Computed values

[r2SCAN+rVV10] clean (0001) facet of Ru, tris(acetylacetonato)ruthenium adsorbed on a full inhibitor layer of aniline (bound by aniline → C6H6N* + ½ H2; 1.9 per nm²), less one molecule per cell,, 1.57 nm² cell: closest approach of the molecule's O to any surface Ru atom = 2.09 angstrom, closest approach of the molecule's C to any surface Ru atom = 2.15 angstrom, smallest adsorbate–substrate Ru–Ru separation = 2.58 angstrom, h(Ru) of the precursor above the uppermost heavy atom of the unperturbed layer = 0.1 angstrom, net Bader charge of the adsorbed molecule = -1.53 e